First-principles data

hexagonal Ti2AlC in P63/mmc, hexagonal, one added atom of tin, on an Al site, having kicked out the Al atom; DFT (r2SCAN); local magnetic moment on Sn: 0 μB; relaxation volume: 15.2 Å^3; d_min(Sn-Ti): 2.89 Å; d_min(Sn-Al): 3.09 Å